DFT results

crystal, space group, case, method, result, experiment
ordered In0.5Al0.5BN2, #156, -, mBJ, strong optical absorption onset E_onset at 10 μm⁻¹ 3.975 eV; reflectivity at 589 nm 14.92 %; refractive index n (λ = 589 nm) 2.253; extinction coefficient at 589 nm 0.102; refractive index n (λ = 193 nm) 2.444; extinction coefficient at 193 nm 0.635, -
SrO, #194, +2% isotropic strain within the (11-20) plane, DD-r2SCANH, strong optical absorption onset E_onset at 10 μm⁻¹ 5.878 eV; reflectivity at 589 nm 8.406 %; refractive index n (λ = 589 nm) 1.817; extinction coefficient at 589 nm 0.000; refractive index n (λ = 193 nm) 2.210; extinction coefficient at 193 nm 0.297, "unstrained SrO (Fm-3m): refractive index 1.87 (at 589.3 nm, 293 K)"
Sc4P2SbAsO16, #71, -2.4% axial strain in the [010] direction, DFT-PBEsol, strong optical absorption onset E_onset at 10 μm⁻¹ 4.526 eV; reflectivity at 589 nm 15.39 %; refractive index n (λ = 589 nm) 2.288; extinction coefficient at 589 nm 0.082; refractive index n (λ = 193 nm) 2.205; extinction coefficient at 193 nm 0.828, -
B7N2P5, #119, -, DFT (r2SCAN), strong optical absorption onset E_onset at 10 μm⁻¹ 3.908 eV; reflectivity at 589 nm 25.16 %; refractive index n (λ = 589 nm) 3.010; refractive index n (λ = 193 nm) 4.355; extinction coefficient at 193 nm 1.975, -
AlInGe2O7, #12, -, hybrid DFT (HSE06), strong optical absorption onset E_onset at 10 μm⁻¹ 5.588 eV; reflectivity at 589 nm 8.827 %; refractive index n (λ = 589 nm) 1.845; extinction coefficient at 589 nm 0.000; refractive index n (λ = 193 nm) 2.159; extinction coefficient at 193 nm 0.306, -
chalcopyrite MgSiP2, -, +0.5% axial strain in the [100] direction, DFT (r2SCAN), strong optical absorption onset E_onset at 10 μm⁻¹ 3.095 eV; reflectivity at 589 nm 27.21 %; refractive index n (λ = 589 nm) 3.181; extinction coefficient at 589 nm 0.002; refractive index n (λ = 193 nm) 1.825; extinction coefficient at 193 nm 2.493, -
PbN3I, #11, -, r2SCANh, strong optical absorption onset E_onset at 10 μm⁻¹ 3.454 eV; reflectivity at 589 nm 19.78 %; refractive index n (λ = 589 nm) 2.602; extinction coefficient at 589 nm 0.000; refractive index n (λ = 193 nm) 1.424; extinction coefficient at 193 nm 1.783, -
AlCu2BS4, #1, -, hybrid DFT (HSE06), strong optical absorption onset E_onset at 10 μm⁻¹ 3.546 eV; reflectivity at 589 nm 20.34 %; refractive index n (λ = 589 nm) 2.643; extinction coefficient at 589 nm 0.031; refractive index n (λ = 193 nm) 2.749; extinction coefficient at 193 nm 1.359, -
Cu2AlGaSe4, I-4, -, r2SCAN0, strong optical absorption onset E_onset at 10 μm⁻¹ 3.634 eV; reflectivity at 589 nm 20.48 %; refractive index n (λ = 589 nm) 2.653; extinction coefficient at 589 nm 0.000; refractive index n (λ = 193 nm) 2.559; extinction coefficient at 193 nm 1.260, -
SrSbO3, C2/m, on the lattice of SrBiO3, hybrid DFT (HSE06), strong optical absorption onset E_onset at 10 μm⁻¹ 2.747 eV; reflectivity at 589 nm 18.38 %; refractive index n (λ = 589 nm) 2.501; extinction coefficient at 589 nm 0.000; refractive index n (λ = 193 nm) 2.237; extinction coefficient at 193 nm 0.869, -
YAlPAs, Cm, on the lattice of SbAlPAs, DFT (r2SCAN), strong optical absorption onset E_onset at 10 μm⁻¹ 1.683 eV; reflectivity at 589 nm 37.97 %; refractive index n (λ = 589 nm) 4.023; extinction coefficient at 589 nm 0.843; refractive index n (λ = 193 nm) 1.469; extinction coefficient at 193 nm 2.249, -
TaLuO4, #141, -, DFT (r2SCAN), strong optical absorption onset E_onset at 10 μm⁻¹ 5.817 eV; reflectivity at 589 nm 11.78 %; refractive index n (λ = 589 nm) 2.045; extinction coefficient at 589 nm 0.000; refractive index n (λ = 193 nm) 3.079; extinction coefficient at 193 nm 1.012, -
Zr2N2Te, #71, +3% isotropic strain within the (001) plane, DFT (LDA), strong optical absorption onset E_onset at 10 μm⁻¹ 2.256 eV; reflectivity at 589 nm 36.43 %; refractive index n (λ = 589 nm) 4.004; extinction coefficient at 589 nm 0.393; refractive index n (λ = 193 nm) 2.094; extinction coefficient at 193 nm 1.727, -
ZnSiP2, #33, +1.5% axial strain in the [100] direction, DFT-PBEsol, strong optical absorption onset E_onset at 10 μm⁻¹ 2.547 eV; reflectivity at 589 nm 36.49 %; refractive index n (λ = 589 nm) 4.050; extinction coefficient at 589 nm 0.082; refractive index n (λ = 193 nm) 1.432; extinction coefficient at 193 nm 2.769, "unstrained ZnSiP2 (I-42d): refractive index 3.06 (at 900 nm, in the basal plane, 300 K)"
CrSn2O6, P42/mnm, -, DFT (r2SCAN), strong optical absorption onset E_onset at 10 μm⁻¹ 1.497 eV; reflectivity at 589 nm 12.77 %; refractive index n (λ = 589 nm) 1.975; extinction coefficient at 589 nm 0.453; refractive index n (λ = 193 nm) 1.951; extinction coefficient at 193 nm 1.167, -
TlK2CsCl4, #10, +1.5% isotropic strain within the (010) plane, hybrid DFT (HSE06), strong optical absorption onset E_onset at 10 μm⁻¹ 5.306 eV; reflectivity at 589 nm 6.691 %; refractive index n (λ = 589 nm) 1.698; extinction coefficient at 589 nm 0.000; refractive index n (λ = 193 nm) 1.990; extinction coefficient at 193 nm 0.853, -